Sn₄S₃Se₅ (Pm), sheet, 2 ML / r2SCAN+D3(BJ) / harmonic average of the effective mass of holes over crystal directions: 0.330 m₀
Al₄SbAs₃ (P4̄2m), V_Al× center, biaxially strained by +1.5% in the (001) plane, supercell of 64 atoms, pure-element chemical potentials / r2SCAN+D4 (remark: doubtful: it includes the strain energy of another functional's geometry) / E_form: 3.97 eV
RuCuAl₄ (P4/nmm) / PET-OMat-S (machine-learned potential) (remark: without LO-TO splitting) / highest-frequency Γ mode without LO–TO splitting: 308 cm^-1
HfZrSSe3 (P3m1), neutral Hf interstitial, under +0.75% of biaxial strain in the (0001) plane, 24-atom cell, from the pure elements / PBE (remark: doubtful: it includes the strain energy of another functional's geometry) / E_form: -1.19 eV
CV2 (P-3m1), (10-10) surface, 5.0 Å film / PBE / vacuum work function: 2.85 eV
PdPt₅Ge₃ (Amm2), (010) facet, t_film = 17.3 Å / PBEsol / D(E) averaged from about 0.2 eV below to about 0.2 eV above EF: 0.278 states/eV per atom
HfSnS4 (P-3m1), Nb substituting for Hf, 1 in 4 / LDA (remark: doubtful: the moment doesn't fit the electron count, so bands are partly filled on this k-mesh) / total magnetic moment per cell: 0.661 μ_B / max. atomic spin moment ms: 0.320 μ_B
Sn₄Si₃GeO₁₆ (Immm) / PBEsol / electron effective mass: 0.25 m₀
MgZn₄S₄Se (Cm), V_Zn× center (site 1 of 4), 30-atom supercell, elemental reference states / MACE-MPA-0 (machine-learned potential) / E_form: 3.30 eV
rock-salt TiN (Fm-3m), (001) surface, 10.5 Å film / WC (remark: doubtful: it includes the strain energy of another functional's geometry) / surface formation energy: 1.46 J/m^2
W₂MoTe₃Se₃, sheet / PBEsol (remark: doubtful) / EA: 3.74 eV
In₂Ga₂AlP₅ (R3m), (112̄0) facet, t_film = 6.0 Å / r²SCAN / EA: 4.77 eV